Computed values

- Sr2Ca2P3 (C2/m): r2SCAN+rVV10 elongation of the Wulff polyhedron 1.08, ECS flatness 1.061, fraction of the Wulff shape covered by the predominant {hkl} family 27 %, weighted surface energy γ̄ (Wulff shape) 0.75 J m⁻², nanoparticle formation energy (size 5 nm) -1.107 eV atom⁻¹, ECS sphericity 0.92
- Sr2YSbO6 (P21/c): r2SCAN+rVV10 elongation of the Wulff polyhedron 1.01, ECS flatness 1.01, fraction of the Wulff shape covered by the predominant {hkl} family 27 %, weighted surface energy γ̄ (Wulff shape) 1.493 J m⁻², nanoparticle formation energy (size 5 nm) -2.847 eV atom⁻¹, ECS sphericity 0.93